Task: estimate the DFT (r2SCAN) result for the (111) surface of Ca2TiO4 in Pbca.
Answer: surface energy 1.15 J/m2

Q: What does DFT (r2SCAN) give for the (001) face of RbNaGe₂O₅ in P2₁/c?
A: The surface energy is 0.34 J/m2.

Task: estimate the DFT (r2SCAN) result for the (0001) face of Ga₃Al₅O₁₂ in R3.
Answer: surface energy 1.59 J/m2

Task: estimate the DFT (r2SCAN) result for the (110) face of CdAl₃PbAs₅ in P1.
Answer: surface energy 0.75 J/m2

Q: What does DFT-PBEsol give for the (110) face of Pd₂IrO₆ in P4₂/mnm?
A: The surface energy is 1.02 J/m2.

Task: estimate the DFT (r2SCAN) result for the (100) face of cubic perovskite strontium zirconium trioxide.
Answer: surface energy 1.18 J/m2

Q: What does DFT-PBEsol give for the (011̄2) face of Ni₂Ga₂Al in P3̄m1 (non-spin-polarized)?
A: The surface energy is 1.77 J/m2.

Task: estimate the r2SCAN+rVV10 result for the (411) surface of CdSb2 in I4122.
Answer: surface energy 0.56 J/m2

Task: estimate the DFT (r2SCAN) result for the (001) face of LaCeN₃ in Cmcm.
Answer: surface energy 0.86 J/m2

Task: estimate the DFT (r2SCAN) result for the (011̄2) face of Fe₃CoSi₄ in R3.
Answer: surface energy 2.16 J/m2

Q: What does r2SCAN+rVV10 give for the (010) face of Li₁₆Zn₈Al₁₆Se₃₇S₂ in P1 (remark: perhaps lowered by a distortion)?
A: The surface energy is 0.73 J/m2.

Q: What does DFT (r2SCAN) give for the (102) face of Mg₁₅NiSi₁₆As₃₂ in P2 (remark: may be polar)?
A: The surface energy is 0.92 J/m2.

Q: What does DFT (r2SCAN) give for the (100) face of Cu₆AuO₈ in Immm?
A: The surface energy is 1.02 J/m2.

Q: What does DFT (r2SCAN) give for the (100) face of BePdI₄ in Ibam?
A: The surface energy is 0.03 J/m2.

Task: estimate the DFT (r2SCAN) result for the (310) surface of Ho2InGe2 in P4/mbm.
Answer: surface energy 0.90 J/m2

Q: What does DFT (r2SCAN) give for the (312) face of LiTa₃Os₄ in P4/mmm?
A: The surface energy is 3.29 J/m2.

Task: estimate the DFT (r2SCAN) result for the (112) face of CuAl₂VN₄ in I4̄2m.
Answer: surface energy 2.31 J/m2

Task: estimate the DFT (r2SCAN) result for the (001) face of Nb₃Al₂C₂ in I4/mmm.
Answer: surface energy 1.42 J/m2

Task: estimate the r2SCAN+rVV10 result for the (213̄1) face of lanthanum disilicide in P6/mmm.
Answer: surface energy 0.97 J/m2

Q: What does DFT (r2SCAN) give for the (112) face of Cd₂Pb₃Bi in I4₁/amd?
A: The surface energy is 0.35 J/m2.

Task: estimate the DFT (r2SCAN) result for the (123) face of Hf₂ZrTa₂Fe₂Os₅Ir₃Al₅ in C2 (non-spin-polarized) (remark: may be polar).
Answer: surface energy 2.80 J/m2

Q: What does DFT (r2SCAN) give for the (001) face of Au₂Al₃Pb in P4/nmm?
A: The surface energy is 0.56 J/m2.

Q: What does r2SCAN+rVV10 give for the (101̄2) face of AuHg₂ in P6₃/mmc (remark: perhaps lowered by a distortion)?
A: The surface energy is 0.49 J/m2.

Task: estimate the DFT (r2SCAN) result for the (103) face of La₂Pd₅Si₂ in P4/mmm.
Answer: surface energy 1.32 J/m2

Q: What does DFT (r2SCAN) give for the (110) face of CaCd(SO₄)₂ in I4̄m2?
A: The surface energy is 0.52 J/m2.

Task: estimate the r2SCAN+rVV10 result for the (102) face of CsRbPdGe₂ in Pmma.
Answer: surface energy 0.36 J/m2

Q: What does r2SCAN+rVV10 give for the (001) face of zinc titanium nitride in Cm (remark: may be polar)?
A: The surface energy is 1.89 J/m2.

Q: What does r2SCAN+rVV10 give for the (0001) face of Zr₂N₂Te in P3̄m1?
A: The surface energy is 0.92 J/m2.

Task: estimate the DFT (r2SCAN) result for the (0001) surface of Ta4Nb4Ge3C6 in P-6m2.
Answer: surface energy 0.98 J/m2

Q: What does DFT (r2SCAN) give for the (110) face of bcc vanadium metal?
A: The surface energy is 2.65 J/m2.
Experimentally, V (bcc, Im-3m) has a mean surface energy of 2.5 J/m².

Q: What does DFT-PBEsol give for the (101̄2) face of AlTa₃N₄ in P6₃/mmc?
A: The surface energy is 2.83 J/m2.

Task: estimate the DFT (r2SCAN) result for the (022̄1) face of Ca₂AlSbO₆ in R3̄ (remark: may be polar).
Answer: surface energy 1.54 J/m2